DFT results

r²SCAN+rVV10+SOC predicts that a (110) slab of AuCuSi (space group F-43m) (slab thickness = 6.1 Å) has a density of states within about 0.2 eV of the Fermi level of 0.409 states/eV per atom.
vdW-DF-C09 predicts that Bi2Br3ILa2O4 (space group I4mm) (remark: doubtful: it includes the strain energy of another functional's geometry) has an energy of mixing from LaBiO2I2 and LaBiO2Br2 in the P4mm structure of 23.54 meV/atom.
HSE12s gives a (010) slab of CdS3TeZn3 (space group Cm) (slab thickness = 9.9 Å) a computed band gap of 2.74 eV.
PET-OMAD-S (machine-learned potential) gives Au2CuTe4 (space group C2/m) a shear modulus (Hill average) of 18.79 GPa, a Young's modulus (Hill average) of 52.18 GPa, a Poisson's ratio (Hill average) of 0.388, a longitudinal speed of sound in a polycrystal of 3.261 km/s, a transverse speed of sound in a polycrystal of 1.393 km/s and an elastic Debye temperature of 163.2 K.